Computed values

dehydrated amorphous SiO2 with strained, exposed Si sites and 1.4 free OH/nm², C atom (bonded to H, O and C) of intact adsorbed benzaldehyde, 0.69 nm⁻² coverage
functional: HSE06 ΔSCF on r2SCAN+rVV10 geometries
remark: its lab check passed, but had no case like this; one small patch, and a learned potential made the glass; the surface is metastable, as it has a lower form; at best metastable, as a reacted form is lower; less sure, as electrons probably drifted into a level that the hole pulls down
C 1s binding energy (referenced to the vacuum level of the adsorbate-free surface, calibrated to one measured line): 294.04 eV